We ran r2SCAN on VWMo (I4mm) and found that its ρλ along the worst axis is 9.67 ×10⁻¹⁶ Ω m².